Calculated properties

a-SiO2 at a surface coverage of 4.1 OH/nm², reaction O-H* + O-La(OH)2* → (O)2La(OH)* + H2O (condensation; following O-H* + LaCp3 → O-La(C5H5)2* + CpH and then O-La(C5H5)2* + H2O → O-La(C5H5)(OH)* + CpH and then O-La(C5H5)(OH)* + H2O → O-La(OH)2* + CpH; the grafted La is bonded to two O and three OH of the surface), calculated in a cell of 1.45 square nanometers by r2SCAN+rVV10 (remark: one patch of a glass that a learned potential made; other bonds change too) → H-O distance at the transition state (a bond that the reaction forms) 1.31 Å, O-H distance at the transition state (a bond that the reaction breaks) 1.13 Å, La-O distance at the transition state (a bond that the reaction breaks) 2.33 Å, lower bound on the transition state's imaginary frequency 407 cm-1